First-principles data

Within LC-ωPBE-D3(BJ)/SMD//B3LYP-D4, the aqueous reaction Si(NH2)3(NHSi(NH2)3) + H2O → Si(NH2)4 + Si(OH)(NH2)3 (undissociated molecules at 1 mol/L in pure water, no explicit solvent) (remark: checked against only a few measurements) is found to have a G(products) − G(reactants) at 25 °C of -39.2 kJ mol⁻¹.
Within one-shot HSE06 on r2SCAN+rVV10 orbitals and geometries, a free-standing (100) slab of tetragonal (P42/nmc) ZrO2 with 10 cation layers (indexed on a 3.6 × 3.6 × 5.2 Å cell, bare) (remark: not checked against measurements; it may have no barrier to the lower form; only metastable) is found to have a specific surface energy (mean of both faces) of 1.52 J m-2 and an energy difference E − E_m (m: bulk monoclinic P21/c phase) of 451.9 meV per cation.
the gas-phase reaction Sc(Me-amd)3 → ScH(Me-amd)2 + CH3NC(CH3)NCH2 (Me-amd: N,N'-dimethylacetamidinate) was studied in r2SCAN+rVV10//PBE0-D3(BJ) (remark: not checked against measurements), where its ΔH_298K of reaction equals 324.7 kJ mol⁻¹.
Within r2SCAN, a freestanding 1.05 nm (110) film of RhAl (No. 221) (5 atomic layers, with 8 O atoms/nm² adsorbed in an ordered layer on the top face) is found to have a N(E_F) per atom of the conductor of 0.351 states/(eV atom).
P21/c Hf0.5Zr0.5O2 with 3.12% of the cations replaced by Ba, charge-balanced by O vacancies at 1.56% site concentration (clamped to the polar phase's (001) plane at +2% biaxial strain, in its own lowest orientation, one quasi-random Zr16Hf15BaO63 cell) was studied in r2SCAN (remark: not checked against measurements), where its theoretical VBM–CBM gap (counting any defect levels) equals 4.29 eV.
cation-deficient wurtzite AlN with 2.08% of cation sites vacant to compensate Hf on 6.25% of cation sites ((0001) film at -3% biaxial strain, one quasi-random Al44Hf3N48 cell) was studied in HSE06 on r2SCAN+rVV10 geometries (remark: this method missed its lab check), where its theoretical VBM–CBM gap (counting any defect levels) equals 3.93 eV.
An N atom (in a molecule with no bond to the surface; bonded to H, N and C; donating an H bond to O) of intact adsorbed benzotriazole on SiO2(101) (α-cristobalite, single SiOH: 4.9 nm⁻²) (coverage 0.61 per nm²) was studied in r2SCAN on r2SCAN+rVV10 geometries, where its atoms-in-molecules (AIM) charge on N in the ground state equals -0.87 e, its Bader charge on core-ionised N, counting the hole's positive charge equals -0.95 e and its Bader electrons gained by the adsorbate upon core-hole creation (overestimates the charge transfer) equals 0.10.
Within LAK + Boltzmann transport with a constant relaxation time, BaRh3Pb6 (No. 63) (r2SCAN structure, axes c < a < b) (remark: the same calculation in r2SCAN missed its lab check on Hall coefficients for a constant mean free path; the mean Hall coefficient's sign depends on the scattering that is assumed; so anisotropic that a polycrystal's value can lie far from the mean) is found to have a low-field ordinary Hall constant at 295 K for a field applied along the a direction (positive if hole-like) of 3.08 ×10⁻¹⁰ m³/C, a normal Hall coefficient at 295 K (low field along b, negative for n-type conduction) of 4.50 ×10⁻¹⁰ m³/C, an ordinary Hall resistivity per unit field ρ_H/B at 295 K for weak B along c (negative for electron-like conduction) of 1.90 ×10⁻¹⁰ m³/C and a direction-averaged ordinary low-field Hall coefficient R_H at 295 K (negative for electrons) of 3.16 ×10⁻¹⁰ m³/C.
Within LAK on r2SCAN geometries, an O atom (bonded to 1 In, 1 Ga and 1 Zn; 3.41 Å from the defect) at interstitial H (charge -1; as a hydroxyl; nearest metals Zn at 2.3 Å, Zn at 2.5 Å, Zn at 2.6 Å, In at 2.7 Å and Ga at 3.3 Å) in InGaZnO4 with an amorphous structure (remark: such values missed their lab check; a learned potential made the glass; it may ionize in a larger cell; metals trap two of the electrons, and in HSE06 such forms are almost never as stable as charge +1) is found to have an electric quadrupole coupling constant C_Q of the O-17 nucleus of 4.27 MHz.
Within TASK on r2SCAN+rVV10 geometries, an orthorhombic (Pca2_1) Hf0.5Zr0.5O2(111) ferroelectric capacitor with N-terminated WN(0001) electrodes at zero bias (6 cation planes thick, ordered alloy, NiAs-type WN strained to fit the film, abrupt single-domain model, polarization counted from cubic fluorite) (remark: not checked against measurements; an electrode reconstructed) is found to have an out-of-plane electric field in the film (negative when opposite to the polarization) of 4.3 MV/cm.
Within rev-vdW-DF2, TaH3 adsorbed on N-terminated ε-TaN(10-11) is found to have a minimum adsorbate–surface Ta–N distance of 2.03 Å, a shortest Ta_ads–Ta_surf distance of 2.81 Å, a minimum adsorbate–surface H–Ta distance of 1.91 Å and a longest Ta-H bond length in the adsorbate of 1.93 Å.
N_{O}–V_{O} in HfZrO4 (No. 7) (polar orthorhombic phase, Hf and Zr in alternate (001) planes, charge 0, spin 1/2, on the O site with 1 Hf and 2 Zr at a mean 2.11 Å and the O site with 2 Hf and 2 Zr at a mean 2.19 Å, about C1 symmetry, nucleus: Hf with 6 O at 2.06 to 2.27 Å and 1 N at 2.15 Å, 6.1 Å from the atom with the most spin) was studied in r2SCAN on HSE06 geometries, where its spin-up minus spin-down electron count in the atom's Voronoi cell equals 0.011 electrons.
Within ωB97M-V//ωB97X-D3(BJ), gaseous SnH2Me⁻ (anion of: dihydrido(methyl)tin) is found to have a ground-state spin multiplicity (2S + 1) of 1.
the reaction Al(Me-amd)(CH3)* → Al(Me-amd)* + CH3* on Ru(0001) (Me-amd: N,N'-dimethylacetamidinate) was studied in rev-vdW-DF2 (remark: this method missed its lab check; no saddle, as the path falls straight to the products), where its activation energy along the proposed path, from the adsorbed reactant equals 0.45 eV.
Within r2SCAN+rVV10//rev-vdW-DF2, the CH3C(O)2CC(C)O/Mo(110) adsorption system (remark: the same calculation in rev-vdW-DF2 missed its lab check; some starts fell apart, so it may be short-lived) is found to have a formation energy E_f with respect to gaseous CH4, H2O and H2 of 4.28 eV.
Within r2SCAN+rVV10, the reaction MoO2Cl2 → MoO2Cl* + Cl* at a full inhibitor layer of trimethoxy(propyl)silane (bound by Si(nPr)(OMe)3 → SiC5H13O2* + CH2O* + ½ H2; 2.0 per nm²) on clean (110) facet of W (1.48 nm² cell) (remark: not checked against measurements; the inhibitors move aside, over an unknown barrier) is found to have a reaction energy with the products still adsorbed, referenced to the separated reactants of -2.45 eV.
Within r2SCAN, a Ni_Al substitutional defect at the Σ9 (221)[1-10] symmetric tilt GB in NiAl (CsCl type) (substituting for Al 2.3 Å from the boundary plane, one antisite atom per 0.74 nm²) (remark: not checked against measurements) is found to have a segregation energy E_seg (zero: solute substituting in bulk NiAl, negative: bound) of -0.10 eV.
wurtzite ZnO with Mg on 50% of the cation sites (stress-free, one quasi-random Zn24Mg24O48 cell) was studied in r2SCAN+rVV10 (remark: this method missed its lab check), where its basal-plane high-frequency permittivity ε_∞,11, 3 ∥ c equals 3.40 and its electronic dielectric constant along [0001] equals 3.47.
Within LAK on r2SCAN geometries, a Zn atom (with a share of the trapped electrons; neighbours O at 1.88 and 1.94 Å; nearest metal In at 2.60 Å; 4.47 Å from the defect) at interstitial H (charge -1; as a hydroxyl; nearest metals Zn at 2.5 Å, In at 2.8 Å, In at 2.8 Å, Ga at 3.0 Å and Ga at 3.1 Å) in In-Ga-Zn oxide (amorphous, 4:1:1 metal atomic ratio) (remark: such values missed their lab check; a learned potential made the glass; it may ionize in a larger cell; metals trap two of the electrons, and in HSE06 such forms are almost never as stable as charge +1) is found to have a C_Q(⁶⁷Zn) of 48.4 MHz and an electric field gradient asymmetry parameter of 0.38.
Sb_{Si}–C_{i} in diamond cubic Si (charge -1, Cs symmetry, local vibrational mode: the 2nd highest of 3) was studied in r2SCAN, where its KE(defect C)/KE(mode) equals 0.76, its kinetic energy distribution (KED) fraction for one silicon atom 1.79 Å from the defect's carbon equals 0.16, its kinetic energy distribution (KED) fraction for one silicon atom 1.77 Å from the defect's carbon equals 0.07 and its angle of the mode eigenvector to a ⟨100⟩ axis at the defect's carbon atom equals 8 degrees.
Within HSE06 (partly with r2SCAN force constants) + T-matrix and Boltzmann transport, the point defect Al_{Si} in 3C-SiC (No. 216) (charge -1, no free-carrier scattering, 1e20 defects/cm³) (remark: the same calculation in r2SCAN missed its lab check on dopants that give free carriers; the defect's scattering is probably a little low) is found to have a lattice thermal conductivity reduction at room temperature of 14 % and an excess thermal resistivity at room temperature of 0.31 m K/kW.
silver at the coincidence-lattice interface of molybdenum (110) with the aluminum-terminated (0001) face of α-phase Al2O3 (most stable site, one solute atom per 0.77 nm², matched at 11:4 surface cells, rotated by 7.1°, Al2O3 strained by 2.4% and -3.9%) was studied in r2SCAN (remark: an idealized interface, with no sites tried inside the Al2O3), where its closest Ag-Al separation at the solute atom equals 2.77 Å, its closest Ag-Mo separation at the solute atom equals 2.80 Å, its closest Ag-O separation at the solute atom equals 3.22 Å, its q_Bader of the Ag solute equals -0.78 e and its V_Voronoi of the Ag solute equals 18.5 Å3.
Within HSE06 (partly with r2SCAN force constants) + T-matrix and Boltzmann transport, the point defect Ti_{Zn} in B4 ZnO (charge +2, no free-carrier scattering, 1e20 defects/cm³, averaged over directions) (remark: the same calculation in r2SCAN missed its lab check on dopants that give free carriers; the defect's scattering is probably a little low) is found to have a κ_L at 200 K of 64.5 W/(m K), a κ_L at 400 K of 30.1 W/(m K) and a κ_L at 600 K of 19.1 W/(m K).
The band of the antisymmetric C-H stretch of CH3 bonded to N (the higher in wavenumber of 2 such; one mode per cell) at the reacting site after the step SiMe3(NMe2) → SiMe3* + NMe2* on bare m-HfO2(-111) (1.3 nm² cell) was studied in r2SCAN+rVV10 (remark: not checked against measurements; the product may have lower forms), where its IR intensity per cell with the field normal to the surface equals 4.3 km/mol.